DFT results

| Crystal | Space group | System | Theory | Remark | Total magnetic moment per atom [Bohr magnetons per atom] | expt. |
|---|---|---|---|---|---|---|
| EuFSbZn | #129 | - | HSE | - | 1.75 | - |
| CoPt₂(001) | #63 | 3.8 Å film | GGA-PBEsol | - | 0.99 | - |
| rhombohedral FOSm(0001) | - | 6.4 Å film | GGA-PBEsol | - | 1.67 | - |
| Ni₇Pd₅ | #65 | - | OFR2 | - | 0.55 | - |
| Nb2MnIr3 | P2/m | - | HSE | - | 0.36 | - |
| K2NiO2 | - | (110) film, about 11 Å thick, with Co for the outermost Ni | r²SCAN | - | 0.50 | - |
| Fe3Al | I4/mmm | - | HSE | doubtful: the run may have ended in a false, metastable or unconverged electronic or spin state | 1.99 | Fe3Al (Fm-3m): saturation moment per atom = 1.3 μB |
| F₆IrK(112̄0) | #166 | 7.6 Å film | r2SCAN+rVV10 | - | 0.25 | - |
| CePt(110) | #63 | 3.6 Å film | GGA-PBEsol | - | 0.49 | - |
| CoMg₂Sc₂ | #139 | - | mBEEF | - | 0.22 | - |
| V₂W₅ | - | (001)-cut slab, about 14 Å thick ({310} on the underlying cubic axes), with Cr for the outermost W | WC | doubtful | 0.14 | - |
| Co₅Sb₄ | #87 | - | GGA-PBEsol | - | 0.21 | - |
| O₄TiV(001) | #51 | 9.4 Å film | GGA-PBEsol | - | 0.16 | - |
| CoFeNi(001) | #62 | 14.9 Å film | GGA-PBEsol | - | 1.63 | - |
| Co₂CuRu(100) | #119 | 5.3 Å film | HSE | - | 1.53 | - |
| AlCoRhRu(112̄0) | #156 | 5.4 Å film | r2SCAN+rVV10 | - | 0.91 | - |